formula	space group	case	functional	result
NpCuPO	P4/nmm	(1 0 0) surface, 7.4 Å thick layer	optPBE-vdW	electronic DOS in a window of about ±0.2 eV centered on the Fermi energy 1.321 states/eV per atom; spin polarization near the Fermi level 91.53 %; maximum local spin moment 3.309 μB
CaMg5Ag2	Immm	-	r²SCAN+D3(BJ)-ATM	electronic DOS in a window of about ±0.2 eV centered on the Fermi energy 0.464 states/eV per atom
Hf6InN	R-3	(11-20) surface, 4.2 Å film	optB88-vdW	electronic DOS in a window of about ±0.2 eV centered on the Fermi energy 1.128 states/eV per atom
phi-AgIn2	I4/mcm	-	DFT-PBEsol	electronic DOS in a window of about ±0.2 eV centered on the Fermi energy 0.399 states/eV per atom
SmMnSi	P4/nmm	(1 0 0) surface, 5.9 Å thick layer	PBEsol+SOC	electronic DOS in a window of about ±0.2 eV centered on the Fermi energy 3.667 states/eV per atom; maximum local spin moment 5.515 μB; maximum absolute site-resolved orbital moment m_orb 1.965 μB
MgPd3P	-	(010) film, about 8 Å thick (on the ordered crystal's own axes), with Zn for the outermost Mg	DFT-HSE06	electronic DOS in a window of about ±0.2 eV centered on the Fermi energy 0.359 states/eV per atom
MgRh2Al	P4/mmm	-	vdW-DF3-opt1	electronic DOS in a window of about ±0.2 eV centered on the Fermi energy 0.290 states/eV per atom; mean magnitude of the group velocity on the Fermi surface 7.243 10⁵ m/s
Fe3Al2	Fdd2	-	DFT (LDA)	electronic DOS in a window of about ±0.2 eV centered on the Fermi energy 0.756 states/eV per atom; spin polarization near the Fermi level -41.09 %; maximum local spin moment 2.210 μB
Y2ZrAs3	I4/mmm	-	DFT-PBEsol	electronic DOS in a window of about ±0.2 eV centered on the Fermi energy 0.286 states/eV per atom
Co2Pd3Ni4	C2/m	(001) surface, 11.0 Å film	HSE12	electronic DOS in a window of about ±0.2 eV centered on the Fermi energy 0.242 states/eV per atom; spin polarization near the Fermi level -13.13 %; maximum local spin moment 2.519 μB
VW	Fd-3m	(110) surface, 8.7 Å film	HISS	electronic DOS in a window of about ±0.2 eV centered on the Fermi energy 0.734 states/eV per atom
Sc6IrAs2	P-62m	-	DFT (LDA)	electronic DOS in a window of about ±0.2 eV centered on the Fermi energy 1.292 states/eV per atom